| formula | symmetry | theory | result |
|---|---|---|---|
| K2Te4O9 | P2_1/c | r²SCAN | 3p-projected electron count per K site in the occupied bands 6.0; occupied K 3p band centre relative to the VBM -11.64 eV; 5s-projected electron count per Te site in the occupied bands 1.4; occupied Te 5s band centre relative to the VBM -8.15 eV; 5p-projected electron count per Te site in the occupied bands 1.9; occupied Te 5p band centre relative to the VBM -4.20 eV |
| Li2PbSiSeS3 | Cm | r²SCAN | 3p-projected electron count per S site in the occupied bands 4.9; occupied S 3p band centre relative to the VBM -2.25 eV |
| La2Ga2Sn | P4/mbm | r²SCAN | 5d-projected electron count per La site in the occupied bands 2.1; La 5d-band center vs. EF (occupied states) -1.90 eV; 4f-projected electron count per La site in the occupied bands 0.1; La 4f-band center vs. EF (occupied states) -1.33 eV; 4s-projected electron count per Ga site in the occupied bands 1.1; Ga 4s-band center vs. EF (occupied states) -6.14 eV |
| LiEuLuSe3 | C2/m | r²SCAN | 5d-projected electron count per Eu site in the occupied bands 1.4; 4f-projected electron count per Eu site in the occupied bands 6.9; Eu 4f-band center vs. EF (occupied states) -0.14 eV; 5d-projected electron count per Lu site in the occupied bands 1.9; 4f-projected electron count per Lu site in the occupied bands 14; Lu 4f-band center vs. EF (occupied states) -6.18 eV |
| Rb3Ba2UO6 | C2/m | r2SCAN+U | 4p-projected electron count per Rb site in the occupied bands 5.9; occupied Rb 4p band centre relative to the VBM -11.58 eV; 5p-projected electron count per Ba site in the occupied bands 5.9; occupied Ba 5p band centre relative to the VBM -12.06 eV; 6d-projected electron count per U site in the occupied bands 1.7; occupied U 6d band centre relative to the VBM -3.34 eV |
| BaPuO2N | P4/mmm | r²SCAN | 5p-projected electron count per Ba site in the occupied bands 5.9; occupied Ba 5p band centre relative to the VBM -12.76 eV; 6d-projected electron count per Pu site in the occupied bands 1.6; occupied Pu 6d band centre relative to the VBM -3.98 eV; 5f-projected electron count per Pu site in the occupied bands 5.0; occupied Pu 5f band centre relative to the VBM -1.55 eV |
| YMnInTe3 | Cmcm | r2SCAN+rVV10 | 5s-projected electron count per Te site in the occupied bands 1.8; occupied Te 5s band centre relative to the VBM -10.94 eV; 5p-projected electron count per Te site in the occupied bands 4.6; occupied Te 5p band centre relative to the VBM -2.44 eV |
| La6Ag2C | P2_1/c | r²SCAN | 2p-projected electron count per C site in the occupied bands 3.0; C 2p-band center vs. EF (occupied states) -2.10 eV |
| Y4Rh2Pd | I-42d | r²SCAN | 4d-projected electron count per Y site in the occupied bands 1.9; Y 4d-band center vs. EF (occupied states) -2.24 eV; 4d-projected electron count per Rh site in the occupied bands 8.5; Rh 4d-band center vs. EF (occupied states) -2.47 eV; 4d-projected electron count per Pd site in the occupied bands 9.3; Pd 4d-band center vs. EF (occupied states) -3.64 eV |
| 4Hc-TaSe2 | P63mc | r2SCAN+rVV10 | 5d-projected electron count per Ta site in the occupied bands 3.9; 4p-projected electron count per Se site in the occupied bands 4.3; Se 4p-band center vs. EF (occupied states) -3.19 eV |
| LiTaTeO6 | R3 | r²SCAN | 5d-projected electron count per Ta site in the occupied bands 2.3; occupied Ta 5d band centre relative to the VBM -3.65 eV; 5s-projected electron count per Te site in the occupied bands 0.6; occupied Te 5s band centre relative to the VBM -9.50 eV; 5p-projected electron count per Te site in the occupied bands 1.2; occupied Te 5p band centre relative to the VBM -5.63 eV |
| Ni2PtIn | I-4m2 | r²SCAN | 3d-projected electron count per Ni site in the occupied bands 8.9; Ni 3d-band center vs. EF (occupied states) -1.65 eV; 5d-projected electron count per Pt site in the occupied bands 9.1; Pt 5d-band center vs. EF (occupied states) -3.63 eV; 5s-projected electron count per In site in the occupied bands 1.2; In 5s-band center vs. EF (occupied states) -6.90 eV |